Computed values

Compound & Case & Theory & Remark & Formation energy from the bulk rutile polymorph (P42/mnm) [meV per cation] & ΔE$_{bulk}$ of the parent crystal vs. rutile (P42/mnm) [meV per cation] \\
\hline
free-standing brookite TiO$_2$(210) slab with 6 cation layers & Miller indices referred to a 9.2 × 5.4 × 5.1 Å cell, clean surface & r2SCAN on r2SCAN+rVV10 geometries & not checked against measurements; these methods wrongly put other TiO2 phases below rutile & 146.6 & -28.7 \\